Simulation summary

Calculations on one impact of a neutral 25 eV Ar atom on β-Si3N4(0001) with 6.0 NH2 and 6.0 NH per nm² (incident along the normal, on a line that passes 1.55 Å from H 0.1 Å above the top and 0.40 Å from H 0.8 Å below the top, slab at 0 K, depths below the host's highest atom, negative above it) with r2SCAN molecular dynamics (remark: one trajectory, not a mean) yield a rise in potential energy 228 fs into the simulation of 5.78 eV.
Calculations on the recoil ejection of MoS from the surface of initially clean Mo(110) with 4.8 S atoms added per nm² (whole MoS group kicked away from the surface along its normal, ligands shared with neighbours included, 10 Mo-Mo, 1 Mo-S and 2 S-Mo surface bonds, Mo 1.74 Å below the topmost atom, 0.84 nm² slab cell at 0 K, single trajectory, 11.47 eV recoil) with r2SCAN molecular dynamics yield a rise in potential energy 131.94 fs into the simulation of 8.86 eV, a rise in potential energy 166.96 fs into the simulation of 9.36 eV and a rise in potential energy 208.21 fs into the simulation of 9.10 eV.
With r2SCAN molecular dynamics, we obtain for one impact of a neutral 50 eV Ar atom on hydroxylated monoclinic HfO2(-111) with 2.3 singly coordinated and 2.3 bridging OH per nm², after OH-for-F exchange at 4.6 per nm² (polar angle 0°, aim 0.1 Å from highest Hf, trajectory clearing F at 0.6 Å above the top by 1.88 Å and Hf at 0.4 Å below the top by 0.10 Å, T_slab = 0 K, depth origin at the host's highest atom, positive downward) (remark: the pseudopotentials make the closest collision's repulsion too high; one trajectory, not a mean) a rise in potential energy 26.8 fs into the simulation of 13.37 eV, a rise in potential energy 33.7 fs into the simulation of 3.36 eV, a rise in potential energy 40.1 fs into the simulation of 5.44 eV, a rise in potential energy 46.4 fs into the simulation of 6.92 eV, a rise in potential energy 86.7 fs into the simulation of 17.76 eV and a rise in potential energy 422.5 fs into the simulation of 12.09 eV.
Calculations on the recoil ejection of H from the surface of Si(111), with one H on each top Si atom, then modified (added HF: 0.9 per nm²) (kick along the outward normal to the H atom, which has 1 H-Si bond to the surface and lies 0.69 Å below the highest atom, 1.15 nm² cell at 0 K, one trajectory after a recoil of 3.647 eV) with r2SCAN molecular dynamics yield a rise in potential energy 2.15 fs into the simulation of 1.07 eV, a rise in potential energy 4.97 fs into the simulation of 2.44 eV, a rise in potential energy 9.24 fs into the simulation of 3.08 eV, a rise in potential energy 15.44 fs into the simulation of 3.34 eV, a rise in potential energy 23.7 fs into the simulation of 3.44 eV and a rise in potential energy 34.2 fs into the simulation of 3.48 eV.
Calculations on the recoil ejection of F from the surface of reconstructed amorphous SiO2 with free OH, plus 0.7 HF per nm² (8.694 eV primary knock-on atom F in the topmost position, 1 F–Si bond to the slab, directed along the normal toward vacuum, 1.45 nm² cell, 0 K, one simulation) with r2SCAN molecular dynamics (remark: a learned potential made the glass) yield a rise in potential energy 5.97 fs into the simulation of 1.86 eV, a rise in potential energy 13.03 fs into the simulation of 3.97 eV, a rise in potential energy 21.64 fs into the simulation of 5.49 eV, a rise in potential energy 30.64 fs into the simulation of 6.20 eV, a rise in potential energy 42.64 fs into the simulation of 6.55 eV and a rise in potential energy 54.64 fs into the simulation of 6.82 eV.